Calculated properties

PBEsol run on Pca2₁ ZrO2 with 12.5% Sb on cation sites, compensated by vacancies on 3.12% of O sites, stress-free, one quasi-random Zr28Sb4O62 cell, single domain, axis 1 the long one and 3 along the polarization as counted from fluorite (remark: not checked against measurements) finished: elastic constant C11 = 272 GPa, elastic constant C22 = 301 GPa, elastic constant C33 = 306 GPa, elastic constant C23 = 105 GPa, elastic constant C13 = 86 GPa, elastic constant C12 = 111 GPa
scalar-relativistic r2SCAN run on an isolated pair of neutral Ge and Ta atoms, lowest electronic state found, head-on collision, by centre-of-mass energy (remark: not checked against measurements; lacks spin-orbit coupling, which matters here) finished: distance of closest approach (at 1 eV) = 1.835 Å, distance of closest approach (at 3 eV) = 1.756 Å, distance of closest approach (at 10 eV) = 1.598 Å, distance of closest approach (at 30 eV) = 1.385 Å, distance of closest approach (at 100 eV) = 1.121 Å
HSE06-D3(BJ)//r2SCAN+rVV10 run on wurtzite CoO(0001) with 5.7 bridging OH per nm² (a model of native cobalt oxide), inhibitor layer of acetylacetone (enol) (bound by Hacac + OH* → C5H7O2* + H2O), 1.40 nm² cell (remark: r2SCAN+rVV10 missed its lab check on layers' densities and losses) finished: saturation coverage (until sites run out or further molecules gain over 0.9 eV less than the first) = 2.8 molecules per nm²
r2SCAN run on HfSiO4 (I41/amd), Ti on Hf's site next to interstitial H, charge +1, C1 symmetry, atom: the defect's H, with 1 O as neighbours finished: single-atom (Einstein) wavenumber (stiffest axis, with all other atoms held) = 3272 cm-1, single-atom (Einstein) wavenumber (middle axis, with all other atoms held) = 1118 cm-1, single-atom (Einstein) wavenumber (softest axis, with all other atoms held) = 723 cm-1
r2SCAN run on (11-23)[1-100] symmetric tilt grain boundary in hcp Zr (remark: not checked against measurements; r2SCAN puts another bulk phase lower; a lower structure may exist; may depend on the cell's size; the boundary is a wide layer) finished: work of separation = 3.14 J/m²
r2SCAN ΔSCF on r2SCAN+rVV10 geometries run on Si(100)-(2×1) with two F atoms per dimer, one at each end, surface F atom (bonded to Al of the adsorbate; 1.2 Å below the adsorbate-free surface's top heavy atom) beside reacted AlMe2(OiPr) (turned into C5H13AlFO (with F from the slab, on Si)), coverage 0.85 per nm² (remark: its lab check passed, but had no case like this; other products may be lower) finished: core-level F 1s binding energy (from the vacuum level of the adsorbate-free surface, calibrated to one measured line) = 690.51 eV
r2SCAN+rVV10 run on amorphous SiO2 film surface with an areal OH density of 4.1/nm², reaction Si(OH)(OtBu)3 → C12H27O4Si* + H* (by O-H scission, opening one of the surface's Si-O bonds; Si(OH)(OtBu)3 = tris(tert-butoxy)(hydroxy)silane), 1.45 nm² cell (remark: one patch of a glass that a learned potential made; the slab has a lower form) finished: Bader charge of the reacting Si atom at the transition state = 3.36 e, Bader charge of the reacting H atom at the transition state = 0.66 e
ωB97M(2)//PBE0-D3(BJ) run on the gas-phase reaction GaCl2(NEtMe) → GaHCl2 + MeN=CHMe (remark: not checked against measurements) finished: activation enthalpy at 298 K (one step) = 165.3 kJ/mol
HSE06 (partly with r2SCAN force constants) + T-matrix and Boltzmann transport run on gallium monophosphide, substitutional carbon impurity at the gallium site (C_Ga), charge -1, C relaxed off the site, no free-carrier scattering, 1e20 defects/cm³ (remark: the same calculation in r2SCAN missed its lab check on dopants that give free carriers; from a small supercell, whose images affect the defect strongly) finished: mean phonon-defect scattering rate from the mass change alone (0.5 THz) = 0.0059 ns⁻¹, mean phonon-defect scattering rate from the mass change alone (1 THz) = 0.097 ns⁻¹, mean phonon-defect scattering rate from the mass change alone (1.5 THz) = 0.52 ns⁻¹, mean phonon-defect scattering rate from the mass change alone (2 THz) = 1.8 ns⁻¹, mean phonon-defect scattering rate from the mass change alone (3 THz) = 14 ns⁻¹
PBE0-D3(BJ) run on gas-phase reaction SiH3(OSiH3) → SiH2 + SiH3(OH) finished: magnitude of the transition state's imaginary frequency = 1530 cm-1, Si-H distance in the transition state (breaking bond) = 1.641 Å, Si-O distance in the transition state (breaking bond) = 1.892 Å, O-H distance in the transition state (forming bond) = 1.224 Å
PBEsol run on wurtzite GaN:Ge with 6.25% cation-site substitution and 2.08% of cation sites vacant for charge compensation, stress-free, one quasi-random Ga44Ge3N48 cell (remark: not checked against measurements) finished: lattice constant a = 3.181 Å, lattice constant c = 5.182 Å
r2SCAN run on m-hafnium dioxide, substitutional barium impurity at the hafnium site paired with a substitutional silicon impurity at the hafnium site (Ba_Hf–Si_Hf), charge -2, C1 symmetry finished: mean distance from Si to 2 O neighbours (for the defect's Si) = 1.655 Å, net spin moment = 0 μB
HSE06 run on oxygen vacancy in a metal-insulator-metal structure with amorphous HfO2 and Pt(111) electrodes, 2.1 Å from the electrode's outer plane at interface 2, at a site bonded to 2 Hf + 1 Pt, 9.9×10¹³ per cm² (remark: one site in one model; run without spin) finished: number of Bader electrons that the electrode gains from the defect = 0.93
r2SCAN+rVV10 run on amorphous InGaZnO4, reaction Ga-O + HF → Ga-F + H-O of one molecule with one Ga-O bond, at one 1.84 Å bond picked as typical, with the attacked Ga bonded to 4 O, and the leaving O to 2 Ga and 2 In at angles of 104°, 121° and 135° to the bond (remark: this method missed its lab check on reaction energies; a learned potential made the glass; other bonds change too; the search is unsure in glasses with a metal; the molecule falls apart with no barrier; the attacked bond doesn't fully break) finished: free energy of reaction (each gas at 1 bar, 25 °C) = 0.05 eV, free energy of reaction (each gas at 1 bar, 400 °C) = 0.61 eV, free energy of reaction (each gas at 1 bar, 900 °C) = 1.33 eV
r2SCAN on r2SCAN+rVV10 geometries run on clean C54-TiSi2(001), intact adsorbed AlCl3, coverage 0.64 per nm² (remark: the thin slab distorts; the surface is metastable, as it has a lower form; at best metastable, as a reacted form is lower; a bond of the surface opens) finished: work function with the adsorbate = 4.32 eV
rev-vdW-DF2 on r2SCAN+rVV10 geometries run on B- and P-doped silica glass with B:P:Si = 3:2:14 (simulated as Si28B6P4O75), reaction Si-O + H2O → Si-OH + H-O of one molecule with one Si-O bond, at one 1.62 Å bond picked for a low transition state, with the attacked Si bonded to 4 O, and the leaving O to 2 Si at an angle of 133° to the bond (remark: not checked against measurements; the glass is a bond-switching model) finished: energy of the molecule beside the bond before it reacts (relative to the free gas and the empty glass) = -0.95 eV
vdW-DF2 run on MgCp2 adsorbed on Ru(0001), with a full layer of H in fcc hollows, coverage 0.99 per nm², intact (remark: not checked against measurements) finished: adsorption energy (negative if bound) = -0.47 eV
HSE06 run on interstitial H near the interface of nitrided SiO2 on the polar faces of 4H-SiC, 1.9 Å into the amorphous SiO2 from interface 1, the Si face, (0001), of 4H-SiC against nitrided SiO2, bonded to 1 N at charge +1, bonded to 1 Si at charge -1 (remark: one site in one model) finished: net spin moment (charge state 0) = 1 μB, length of the H atom's shortest bond, to Si (charge state 0) = 1.631 Å, intrinsic atomic orbital (IAO) charge of the H atom (charge state 0) = -0.03 e, largest Hirshfeld spin of one atom, on N (charge state 0) = 0.35 μB
r2SCAN + Boltzmann transport with a constant mean free path run on HfGa2 (I4_1/amd), r2SCAN structure (remark: this method missed its lab check; a component's sign depends on the scattering that is assumed; the bands' parts of the mean Hall coefficient nearly cancel, so unequal scattering could change even its sign) finished: ordinary weak-field Hall coefficient at 295 K (negative if electron-like) (field along a) = 0.760 ×10⁻¹⁰ m³/C, ordinary weak-field Hall coefficient at 295 K (negative if electron-like) (field along c) = 1.99 ×10⁻¹⁰ m³/C, ordinary weak-field Hall coefficient at 295 K (negative if electron-like) (averaged over directions) = 1.17 ×10⁻¹⁰ m³/C
ωB97X-D3(BJ) run on gaseous TiHBr3 finished: dipole moment = 0.13 D
PBEsol run on β-phase Si3N4 (0001) surface with areal densities of 6.0 NH2/nm² and 6.0 NH/nm², band of the symmetric N-H stretch of weakly hydrogen-bonded NH2 bonded to Si (the higher in wavenumber of 2 such; 3 modes per cell) at the reacting site after the step N-H* + MoCl5 → N-MoCl4* + HCl, 1.5 nm² cell (remark: not checked against measurements; the product may have lower forms) finished: infrared intensity (per cell, field normal to the surface) = 31 km/mol
r2SCAN+rVV10 run on bare (010) surface of β-Ga2O3, reaction Ga* + 3 CH3COOH(g) → Ga vacancy holding 3 H + Ga(CH3COO)3(g) at a top Ga atom (originally bonded to 3 O), 1.37 nm² cell (remark: this method missed its lab check on which materials etch; the surface is metastable, as it has a lower form) finished: overall reaction energy per atom removed = -3.66 eV
transition-state theory on ωB97M-V//PBE0-D3(BJ) with Lindemann falloff run on the gas-phase reaction Ti(N(CH3)2)4 → TiH(N(CH3)2)3 + CH3NCH2 (remark: this method missed its lab check on main-group rates) finished: log10 of the rate constant in s⁻¹ (300 °C, in 100 Pa of N2) = -5.2
HSE06 (relaxed in HSE06) run on interstitial O in amorphous In-Ga oxide (In:Ga = 1:2), at a site where it rests at charge 0 as a peroxide ion, with O bonded to Ga at 1.97 Å, Ga at 1.99 Å, and O bonded to Ga at 2.13 Å, In at 2.23 Å, Fermi level at the conduction band minimum, against ½O2 (remark: a learned potential made the glass; not checked against measurements, and a related check on crystals missed; one site in one model) finished: formation energy (charge 0) = 1.14 eV, formation energy (charge -1) = 0.64 eV, formation energy (charge -2) = -0.91 eV